Computed values

compound	space group	system	experimental value	method	remark	calculated band-gap energy [eV]
Ba2MnNiAs2N	P1	-	-	HSE06 hybrid DFT	doubtful	0.00
Sr2YSbO6	P21/c	-	-	HISS+SOC	-	6.88
Rb2PbSn2Se4	C2/m	-	-	HSE06 hybrid DFT	-	1.13
NbPt₂Pd₆(001)	C2/m	thickness t = 17.7 Å	-	HSE06 hybrid DFT	-	0.00
Hf₂WTiTe₈	C2/m	-	-	HSE06 hybrid DFT	-	0.00
IrSn	Cmcm	-	-	vdW-DF-C09	-	0.00
CdSiP₂	I-42d	-	band gap = 2.2 eV	HISS+SOC	-	2.28
SrAuCuGe2	I-4m2	(100) surface, 10.9 Å film	-	r2SCAN meta-GGA	-	0.00
MgNiIn(010)	Pnma	thickness t = 6.4 Å	-	HSE06 hybrid DFT	-	0.00
Mg2AgGaSe4	I-42m	(100) surface, 6.0 Å film	-	HSE06 hybrid DFT	-	2.23
Ca₂MgAg₃(10-10)	P-3m1	thickness t = 8.7 Å	-	vdW-DF2	-	0.00
NbWMo₃(110)	I4mm	thickness t = 8.9 Å	-	HSE03+SOC	-	0.00
Sr₄ZnCdGe₄O₂S₁₂	P-4	-	-	HSE06 hybrid DFT	-	3.65
SrAl₂(11-20)	P6/mmm	thickness t = 13.9 Å	-	DFT (PBEsol)	-	0.00
Cd₄ZnSSe₄(11-20)	R3m	thickness t = 4.2 Å	-	HSE06 hybrid DFT	-	2.90
Mg₄Ac₄Ge₄I₃Br	Pm	-	-	B3PW91	-	1.80